{"compound": "monoclinic ordered In₀.₇₅Al₀.₂₅As", "space_group": "Cm", "system": "substitutional Fe on the Al site (site 2 of 2), 1/6 substitution", "method": "GGA-PBEsol", "substitution energy [eV]": 2.25}
{"compound": "triclinic Hf₂ZrC₃", "space_group": "P1̄", "system": "substitutional Sc on the Zr site, 1/4 substitution", "method": "HSE", "N(E) within ~0.4 eV of EF [states/eV per atom]": 0.143}